Calculated properties

α-cristobalite SiO₂(101) with 4.9 Q³ silanols/nm², surface O atom (bonded to Si, and to V of the adsorbate; 0.1 Å above the adsorbate-free surface's top heavy atom) beside the adsorbed product of the step O-H* + VOCl3 → O-VCl3(OH)*, surface coverage 0.61 nm⁻² by r2SCAN+rVV10 (remark: the product may have lower forms) -> O-Si bond distance 1.64 angstrom, bond length between surface O and adsorbate V 1.73 angstrom